Computed values

Crystal, Symmetry, System, Functional, Remark, Result
double perovskite lanthanum magnesium titanate, -, Vac(Ti), r²SCAN with HSE06 band edges, further charges may be stable, number of unpaired electrons in the +3 charge state 1; number of unpaired electrons in the +2 charge state 0.00; number of unpaired electrons in the 0 charge state 0.00; number of unpaired electrons in the -2 charge state 0.00; number of unpaired electrons in the -3 charge state 1; number of unpaired electrons in the -4 charge state 0.00
trigonal FrScSe2O8, P-3, H(i), r²SCAN with HSE06 band edges, -, transition level (+/−) above Ev 3.25 eV; transition level (+/−) below Ec 2.96 eV
rhombohedral lanthanum aluminate, -, "fluorine hopping between interstitial positions, 1- charge state", CCSD(T) embedded in RPA+, this method missed its lab check, activation energy for 3D migration 0.94 eV
rhombohedral Ga7Se10, R32, "N(Se), Wyckoff position 18f (0.06, 0.86, 0.13)", HSE, further charges may be stable, transition level (+/−) above Ev 0.71 eV; transition level (+/−) below Ec 1.85 eV